When a clean W(100) slab (periodic surface cell, 0.80 nm² in area) is calculated with RPBE//r2SCAN+rVV10 (remark: r2SCAN+rVV10's magnetism here may be an artefact), the work function is 4.17 eV.
When the band of the umbrella of CH3 bonded to Pt (the lower in wavenumber of 2 such; 2 modes per cell) at the reacting site after the step Pt(MeCp)Me3 → C9H15Pt* + H* (Pt(MeCp)Me3 dissociates at a C-H bond of the ring's methyl) on bare ruthenium (0001) substrate (computational cell 1.0 nm² in area) is calculated with rev-vdW-DF2 (remark: such values missed their lab check in r2SCAN+rVV10; the product may have lower forms), the intensity-weighted mean harmonic frequency is 1205 1/cm.
When H in an interstitial position (H_i) in zinc-blende ZnS in F-43m, No. 216 (charge -1, C2v symmetry, local vibrational mode: the 2nd highest of 3) is calculated with HSE06 at r2SCAN's lattice, the harmonic wavenumber for a supercell of 64 lattice sites with single-k-point sampling is 1068 1/cm.
We ran LAK with a full core hole on r2SCAN geometries on an O atom (neighbours Ga at 1.85 Å (which has 4 O), Ga at 1.89 Å (4 O), In at 2.45 Å (5 O)) in amorphous indium-gallium oxide (1:2 In:Ga) (non-defective cell, melt-quench realization 8, spectrum broadened by 1 eV, photon energies calibrated using the experimental ZnO peak) (remark: such values missed their lab check; a learned potential made the glass) and found that its O K-edge XANES onset energy at σ = 0.25 Mb is 532.16 eV, its center of mass of the O K-edge XAS spectrum between 528 and 548 eV is 538.39 eV, its 1st peak energy in O K-XANES (of 3 peaks) is 533.8 eV, its energy position of oxygen K-edge XANES peak 2 of 3 is 535.5 eV and its E_peak (O K-edge absorption, peak 3 of 3) is 542.0 eV.
When outward diffusion of H at the Al-terminated γ-TiAl(110) surface (indices of the four-atom cell, 1.5 H atoms/nm², from its most stable site 2.15 to 5 Å deep to that up to 2.15 Å deep, no tunneling) is calculated with RPBE + harmonic transition-state theory on rescaled rev-vdW-DF2 geometries and vibrations (remark: not checked against measurements), the log₁₀(k/s⁻¹) at 200 °C is 6.6, the log₁₀(k/s⁻¹) at 300 °C is 7.7 and the log₁₀(k/s⁻¹) at 400 °C is 8.5.
When indium arsenide in F-43m, No. 216 (tensile axis ∥ [211], all other σij = 0) is calculated with r²SCAN (remark: this method missed its lab check), the ideal strength in tension (first peak of the true stress vs. strain curve) is 10.5 GPa and the ratio of theoretical strength to Young's modulus (σth/E) is 0.135.
We ran rev-vdW-DF2 on the loss of one Cl atom from adsorbed SiClF3 to the Co/Si-terminated CoSi2(110) surface, leaving SiF3* and Cl* and found that its dTS(Si-Cl), breaking bond is 2.21 Å, its ν_imag of the transition state (magnitude, slab frozen) is 65 1/cm, its total net Bader charge of the adsorbed species in the TS geometry is -0.32 e and its ZPE correction to the forward barrier is -0.03 eV.
We ran optB88-vdW//rev-vdW-DF2 on Al(acac)Cl2 adsorbed on Al/Cu-terminated θ-CuAl2(101) (acac: acetylacetonate) (remark: the same calculation in rev-vdW-DF2 missed its lab check on binding energies; some starts fell apart, so it may be short-lived) and found that its ΔG_ads (harmonic approximation, 200 °C, 10 Pa) is 0.25 eV, its ΔG_ads (harmonic approximation, 300 °C, 10 Pa) is 0.56 eV and its ΔG_ads (harmonic approximation, 400 °C, 10 Pa) is 0.87 eV.